HISS gives tetragonal Nb$_{4}$Sn$_{3}$ [I4/mmm] a density of states within about 0.4 eV of the Fermi energy of 0.421 states/eV per atom.

HSE predicts that β-NbPt$_{3}$ has a density of states within about 0.4 eV of the Fermi energy of 0.327 states/eV per atom.

HSE gives SrIrZn2 [R3m] (remark: doubtful) a density of states within about 0.4 eV of the Fermi energy of 0.372 states/eV per atom.

optB86b-vdW predicts that TiB2 [P-3m1] has a density of states within about 0.4 eV of the Fermi energy of 0.141 states/eV per atom.

SG4 gives a neutral N interstitial in MgHf4Zr5 [P4/mmm] (40-atom cell) a density of states within about 0.4 eV of the Fermi energy of 1.211 states/eV per atom.

r²SCAN predicts that trigonal GeTe$_{2}$ [P$\bar{3}$m1] has a density of states within about 0.4 eV of the Fermi energy of 0.546 states/eV per atom.

r2SCAN+SOC predicts that monoclinic YAu$_{8}$Al$_{2}$ [C2/m] has a density of states within about 0.4 eV of the Fermi energy of 0.274 states/eV per atom.

HISS gives a neutral vacancy on the Au sublattice (next to 4 Au, 3 Cu and 5 Pd) in monoclinic Pd$_{3}$Au$_{4}$Cu [C2/m] (32-atom cell) (remark: doubtful: the average over energy may be far from the value at the Fermi level itself, and can even change the other way) a density of states within about 0.4 eV of the Fermi energy of 0.231 states/eV per atom.

DFT-LDA predicts that F substituting for N (site 4 of 4) in Mo7CrN8 [P3m1] (4.17% F) has a density of states within about 0.4 eV of the Fermi energy of 0.417 states/eV per atom.

GGA-PBEsol gives a neutral Ni vacancy (site 4 of 4) in RhNi4CuAl6 [Amm2] (24-atom cell) a density of states within about 0.4 eV of the Fermi energy of 0.383 states/eV per atom.

GGA-PBEsol gives TiNbAl6 [C2/m] a density of states within about 0.4 eV of the Fermi energy of 0.330 states/eV per atom.

GGA-PBEsol predicts that monoclinic Hf$_{6}$C$_{3}$O$_{2}$ [C2/m] has a density of states within about 0.4 eV of the Fermi energy of 0.276 states/eV per atom, an arithmetic mean of the Voigt and Reuss shear moduli of 127.2 GPa, a VRH-averaged elastic modulus E of 317.9 GPa, a Poisson's ratio (Voigt–Reuss–Hill average) of 0.250, a polycrystalline longitudinal elastic wave velocity v$_{l}$ of 5.355 km s⁻¹ and an isotropic aggregate V$_{S}$ of 3.093 km s⁻¹.